1. SnPb2P2Se6 [P3]: PET-OMAD-S (machine-learned potential) formation energy -0.26 eV/atom